gaseous silicon tetraiodide (SiI4), Si atom (bonded to 4 I), isolated molecule by HSE06 ΔSCF on r2SCAN+rVV10 geometries -> core-level Si 2p3/2 binding energy (from the vacuum level, calibrated to one measured line) 108.90 eV, core-level Si 2p3/2 binding-energy shift (relative to Si bonded to 4 H in gaseous SiH4) 1.80 eV
the gas-phase dissociative ionization e⁻ + Te(SMe)2 → Te(SMe)⁺ + SMe + 2 e⁻ by ωB97M-V//ωB97X-D3(BJ) (remark: not checked against measurements; a ground state's spin is unsure) -> thermochemical threshold energy at 0 K 10.30 eV
superlattice of alternating (001) layers of anatase TiO2 and ZrO2, 2 and 2 cation planes in turn, stress-free, space group P21/m, the ideal anatase cell's axes a ≤ b, single domain at 0 K and fixed strain by r2SCAN+rVV10 with PBEsol's Born charges and ε∞ (remark: this method missed its lab check) -> mean static permittivity 26.4, static permittivity normal to the layers 18.2, static permittivity along a 38.5, static permittivity along b 22.3, static permittivity along c 18.6
In(OH)2(H2O)-PH2 cluster model of InP at the second transition state of indium–phosphorus bond scission by OH⁻ in aqueous medium, 3 further explicit waters, etchant at 1 mol/L, hydrolysis; at this point: H transfer by ωB97M-V/SMD//B3LYP-D4 -> In-P Wiberg bond order (bond to the leaving group) 0.04, intrinsic atomic orbital charge on the central In 1.60 e, intrinsic atomic orbital charge on the leaving P -0.48 e
alpha-quartz silicon(IV) oxide [P3221, no. 154], Cu atom occupying a Si lattice site, in its lowest form at each charge by DFT (r2SCAN) (remark: the supercell may bias an open shell's anisotropy; not checked against measurements) -> slope of the formation energy with tensile biaxial strain in the (001) plane (charge -2, Fermi level at the valence band top) -64 meV/%, slope of the formation energy with tensile strain under uniaxial stress along [100] (charge -2, Fermi level at the valence band top, minimum over orientations) -39 meV/%, slope of the formation energy with tensile strain under uniaxial stress along [100] (charge -2, Fermi level at the valence band top, maximum over orientations) -9 meV/%
monoclinic hafnium dioxide, interstitial Cu atom, net spin 1 μB at charge +2 and 0 μB at charge +1 by HSE06 + one-dimensional multiphonon theory (remark: one vibration describes it poorly; the host also self-traps holes; depends on where the coupling is taken; such values missed their lab check badly, and real capture can be far faster) -> direct multiphonon capture cross-section at 300 K (hole capture at charge +1) 4.6e-19 cm², direct multiphonon capture cross-section at 150 K (hole capture at charge +1) 4.6e-20 cm², direct multiphonon capture cross-section at 450 K (hole capture at charge +1) 1.6e-18 cm², direct multiphonon capture coefficient at 300 K (hole capture at charge +1) 3e-12 cm³/s, activation energy of the capture cross-section near 300 K (hole capture at charge +1) 0.08 eV
bixbyite indium sesquioxide, Si-H pair (Si_In–H_i), charge +2, C1 symmetry, local vibrational mode: the highest of 7, mainly a stretch of O-H by HSE06 at r2SCAN's lattice (remark: rough, as the stretch pulls hard on its neighbours) -> harmonic wavenumber 3465 cm-1
CoSi2(111) (bare, Si-Co-Si termination), C atom (in C3H5O; bonded to 3 H and C) of reacted EtCOOH (split into C3H5O (on Co and Si) and OH (on Si)), coverage 0.91 per nm² by RPBE ΔSCF on r2SCAN+rVV10 geometries (remark: its lab check passed, but had no case like this; other products may be lower) -> core-level C 1s binding energy (from the Fermi level, calibrated to one measured line) 284.47 eV
aqueous conversion of [In(C2H7O7P2)(H2O)4]²⁺ (octahedral, singlet, ligand bound by 2 phosphoryl O, protonated at alcohol O and phosphoryl O ×3) to [In(C2H7O7P2)(H2O)5]²⁺ (octahedral, singlet, ligand bound by 1 phosphoryl O, protonated at alcohol O and phosphoryl O ×3), balanced by liquid water; ligand, in any protonation state: 1-hydroxyethane-1,1-diphosphonate by r2SCAN-D4/SMD//B3LYP-D4 with no outer waters (remark: not checked against measurements) -> standard Gibbs energy change at 25 °C 3.1 kJ/mol
(10-14) MgCl2 surface, reaction Mg* + Cl* + H2(g) → MgH* + HCl(g) at a top Mg atom (originally bonded to 5 Cl), 1.56 nm² cell by ωB97M-V//r2SCAN+rVV10 (remark: not checked against measurements) -> reaction energy of the ligand's uptake 2.21 eV
Y-substituted wurtzite GaN (16.7% cation-site substitution), (0001) film at -1% biaxial strain, one quasi-random Ga40Y8N48 cell by DFT (r2SCAN) (remark: not checked against measurements) -> electromechanical coupling kt² 3.4 %
the gas-phase reaction Ru(chd)(CO)3 → Ru(chd)(CO)2 + CO, chd: 1,3-cyclohexadiene by ωB97M-V//PBE0-D3(BJ) (remark: this method missed its lab check) -> bond dissociation enthalpy at 298 K 158.8 kJ/mol, Gibbs energy of reaction at 298 K and 1 bar 110 kJ/mol, Gibbs energy of reaction at 500 K and 1 bar 76 kJ/mol, Gibbs energy of reaction at 700 K and 1 bar 43 kJ/mol